With r2SCAN, we obtain for Zr substituting for Al at the Σ3 (111)[1-10] symmetric tilt grain boundary in CsCl-type RhAl (one solute atom per 0.61 nm²) (remark: not checked against measurements) a segregation energy from a substitutional site in bulk RhAl (negative if bound) (most stable site) of -0.31 eV.